{"formula": "Ca3YNi8", "sg": "Cm, #8", "case": "neutral Ca on the Ni site (site 2 of 4), pure-element reservoirs, 36-atom supercell", "xc": "HSE", "remark": "doubtful: it includes the strain energy of another functional's geometry", "defect formation energy [eV]": 2.30}
{"formula": "CsY2F7", "sg": "Cmmm", "case": "neutral F vacancy (site 2 of 3), 40-atom cell", "xc": "r²SCAN", "net spin moment of the cell [μB]": 1, "largest spin moment on one atom [μB]": 0.055}
{"formula": "ordered Ta0.5Nb0.5MoS3.5Se0.5", "sg": "Cm, #8", "xc": "OFR2", "density of states within about 0.4 eV of the Fermi level [states/eV per atom]": 0.491}
{"formula": "ordered Ga0.375Al0.625P", "sg": "R3m, #160", "case": "neutral Al on the P site (site 7 of 8), pure-element reservoirs, 48-atom supercell", "xc": "optB88-vdW", "remark": "doubtful: it includes the strain energy of another functional's geometry", "defect formation energy [eV]": 3.92}
{"formula": "Na2SrO2(11-20) surface", "sg": "P-3m1, #164", "case": "11.2 Å slab", "xc": "HISS+SOC", "remark": "doubtful: it includes the strain energy of another functional's geometry", "surface energy [J/m2]": 0.94}
{"formula": "ordered Hf0.5Ti1.5Pt3Ni3", "sg": "Fmm2, #42", "xc": "BEEF-vdW", "calculated band gap [eV]": 0.00}
{"formula": "MgHg2SeTe2(010) surface", "sg": "Cm, #8", "case": "4.5 Å slab", "xc": "HISS+SOC", "electron affinity [eV]": 3.41}
{"formula": "Ni6AuAg3In2", "sg": "P3m1, #156", "case": "neutral In vacancy (13-fold site), 36-atom simulation cell", "xc": "HISS", "density of states within about 0.4 eV of the Fermi level [states/eV per atom]": 0.397}
{"formula": "Au5Ag2", "sg": "C2/c", "case": "(110) surface, 9.3 Å film", "xc": "EAM (force field)", "surface energy [J/m2]": 1.21}
{"formula": "Ru2O5", "sg": "C2/c", "case": "N substituting for O (site 3 of 3), 1 in 20", "xc": "MACE-MPA-0 (machine-learned potential)", "substitution energy [eV]": 3.00}
{"formula": "Ba2Ga3Ge", "sg": "P6/mmm, #191", "xc": "r²SCAN", "energy of formation [eV/atom]": -0.63}
{"formula": "YCu4P2(001) surface", "sg": "P4_2/mnm, #136", "case": "3.7 Å slab", "xc": "optB86b-vdW", "remark": "doubtful: it includes the strain energy of another functional's geometry", "surface energy [J/m2]": 1.47}
{"formula": "SiP (silicon phosphide)", "sg": "R3m, #160", "case": "isolated sheet, layer number N = 1", "xc": "HSE06+D3", "ionization energy [eV]": 6.47}
{"formula": "Zr5TiZn6", "sg": "Cmmm, #65", "case": "neutral Zn vacancy (next to 1 Ti, 6 Zn and 7 Zr), 36-atom simulation cell", "xc": "LDA", "density of states within about 0.4 eV of the Fermi level [states/eV per atom]": 0.695}
{"formula": "MnFeAlB2", "sg": "C2/m, #12", "xc": "SevenNet-l3i5 (machine-learned potential)", "energy of formation [eV/atom]": -0.47}
{"formula": "Li5Y3", "sg": "Amm2, #38", "xc": "WC", "remark": "doubtful: it includes the strain energy of another functional's geometry", "energy of formation [eV/atom]": 0.19}